[r2SCAN] NaTlCa2F8 (Pmmm): mean Na Bader volume = 8.2 Å3, mean Tl Bader volume = 14.2 Å3, mean Ca Bader volume = 11.5 Å3, mean F Bader volume = 14.4 Å3